Calculated properties

When gaseous AsI2 (name: arsenic diiodide) is calculated with r²SCAN-D4//ωB97X-D3(BJ) (remark: not checked against measurements), the vertical IP is 8.00 eV and the ionization energy (adiabatic) is 8.02 eV. When the reaction cyclo[C(CH2CH3)CH2CH2CH2CH2]* → cyclo[C(CH2CH3)CH2CH2CH2CH]* + H* on Rh(211) is calculated with r²SCAN+rVV10//rev-vdW-DF2 (remark: the same calculation in rev-vdW-DF2 missed its lab check; the slab's lower magnetic state isn't used), the activation barrier relative to the adsorbed reactant is 0.05 eV. When the gas-phase dissociation AuMe(PF3) → Au(PF3) + CH3 is calculated with ωB97M-V//ωB97X-D3(BJ) (remark: not checked against measurements), the D_0 is 3.33 eV. We ran PBE0-D3(BJ) on r²SCAN+rVV10 geometries on one NO molecule in organosilicate glass (SiCOH) with one methyl group to three Si (modelled as Si30C10O55H30) (at one cell's bottleneck, centred 2.06 Å from the nearest atom of the undisturbed glass, closest contact N to H 2.42 Å) (remark: not checked against measurements; the glass is a bond-switching model; the search can miss sites where the gas takes an electron or reacts; the gas only turns or shifts at the saddle; the top is approximate, as no saddle converged) and found that its E_a for permeation (highest transition state on the easiest route through the glass vs. the free gas) is 0.29 eV and its diffusion energy barrier ΔE_diff (top of the easiest pathway through the glass, with the lowest-energy site as zero) is 0.52 eV. When Sb substituting for B in cubic BN in No. 216 (N_defect = 1e20 cm^-3, charge state +2, free-carrier scattering omitted) is calculated with PBEsol (partly with r²SCAN force constants) + T-matrix and Boltzmann transport (remark: the same calculation in r2SCAN missed its lab check on dopants that give free carriers; the defect's scattering is probably a little low; from a small supercell, whose images affect the defect strongly), the lattice contribution to thermal conductivity at room temperature including boundary scattering with L_b = 20 nm is 57.4 W m⁻¹ K⁻¹, the lattice contribution to thermal conductivity at room temperature including boundary scattering with L_b = 100 nm is 138 W m⁻¹ K⁻¹ and the lattice contribution to thermal conductivity at room temperature including boundary scattering with L_b = 1000 nm is 225 W m⁻¹ K⁻¹. We ran LAK with a full core hole on r²SCAN geometries on an O atom (neighbours In at 2.07 Å (which has 6 O), In at 2.10 Å (5 O), In at 2.12 Å (5 O); 2.43 Å from the defect) at an O vacancy (charge +2; the missing O was bonded to 2 In, 1 Ga and 1 Zn; nearest metals Zn at 2.2 Å, In at 2.5 Å, In at 2.6 Å, Ga at 3.0 Å and Ga at 3.3 Å) in InGaZnO4 (amorphous, low density, 5.53 g/cm³) (remark: such values missed their lab check; a learned potential made the glass; includes a lasting rearrangement of the glass) and found that its oxygen K-edge absorption threshold shift ΔE relative to the same atom in the absence of the defect is -0.68 eV and its ΔE_centroid (O K-edge XAS, relative to the same atom without the defect) is -0.30 eV. We ran r²SCAN on HSE06 geometries on a native O interstitial in corundum (Al2O3) (charge +1, spin 1/2, about C1 symmetry, nucleus: O with 1 O at 1.33 Å and 3 Al at 1.90 to 2.08 Å, 1.33 Å from the atom with the most spin) (remark: in a test radical the isotropic part was over 25% off the all-electron value) and found that its isotropic hyperfine parameter a for ¹⁷O is -25.2 MHz and its oxygen-17 anisotropic hyperfine constant b, defined by A∥ = a + 2b is -34.3 MHz. When the electron-impact fragmentation of RuFCl2 gas into the cation RuFCl⁺ and the atomic anion Cl⁻ is calculated with B2GP-PLYP-D3(BJ)//ωB97X-D3(BJ) (remark: not checked against measurements; an electronic state is unsure), the reaction threshold energy from thermochemistry at 0 K is 8.87 eV. We ran HSE06-D3(BJ) on r²SCAN+rVV10 geometries on a vertical stack of 4 MoSe2 monolayers arranged as AbA CaC AbA BaB (anion positions in capital letters, lowest atomic plane first) (remark: not checked against measurements) and found that its out-of-plane potential difference (top minus bottom, in vacuum) is -0.9 mV and its vertical 2D polarization (up is positive) is -0.008 pC/m. We ran DD-r²SCAN on F on O's site next to Li on Ga's site in β-Ga2O3 in C2/m (in its lowest form at each charge) (remark: not checked against measurements) and found that its relaxation volume ΔV_rel of the 0 charge state is 1.4 Å3. We ran optB88-vdW//rev-vdW-DF2 on the reaction MoO2I2* + H* → MoO2I* + HI* on Mo(321) (remark: this method puts whole depositions too far uphill) and found that its reaction energy for separately adsorbed reactants and products is 2.27 eV. When the gas-phase dissociative electron attachment e⁻ + Zn(OiPr) → Zn + OiPr⁻ is calculated with CCSD(T)//ωB97X-D3(BJ) (remark: not checked against measurements), the reaction threshold energy from thermochemistry at 0 K is -0.39 eV.